- amorphous WO₃ with 4.1 × 10¹⁴ OH/cm² (model of W native oxide), H2 adsorbed on a full inhibitor layer of butylphosphonic acid (bound by BuPO3H2 + OH* → PC4H10O3* + H2O; 1.4 per nm²), 1.46 nm² cell: r²SCAN+rVV10 (remark: one patch of a glass that a learned potential made) nearest-neighbor distance from the molecule's H to surface O 2.50 Å, net Bader charge of the adsorbed molecule 0.01 e